Calculated properties

1. ZnAlAsS in No. 160, (0001) biaxial strain, ε = -2.4%: HSE calculated band gap 2.26 eV